Computed values

1. Fe5B6 (space group Cmmm), (101) surface: r²SCAN surface formation energy 1.95 J/m^2
2. TiV3O9 (space group C2/m): HSE06 heat of formation -2.58 eV per atom
3. orthorhombic Sc2Mg (space group Cmcm, No. 63): r²SCAN (remark: the magnetic order is undecided) largest local moment 0.32 Bohr magnetons, μ0M 0.17 T, absolute value of the spin polarization at EF 9 %, energy of the lowest non-ferromagnetic order relative to the ferromagnetic state 2 meV per magnetic atom
4. Mn2FeTi3(PO4)6 (space group R3): HSE06 magnetic moment per atom 0.39 μB/atom
5. rhombohedral AuInSe2 (space group R-3m, No. 166): AFQMC on cohesion (against r2SCAN) ΔE_coh (AFQMC − DFT) 0.08 eV per atom
6. hexagonal HoTa7O19 (space group P-6c2, No. 188): r²SCAN bulk modulus K 202 GPa
7. rhombohedral Ba3NiO4 (space group R-3, No. 148): r2SCAN+U magnetic moment per atom 0.00 μB/atom
8. (011)-oriented orthorhombic Au3AsSe4 surface (space group Pmn21, No. 31): r²SCAN surface formation energy 0.09 J/m^2